crystal & space group & functional & computed band gap [eV] \\
\hline
Zn$_{3}$P$_{2}$F$_{2}$ & P2 & HSE06 & 1.60 \\
Tl2Se & P31m & HSE06 & 1.22 \\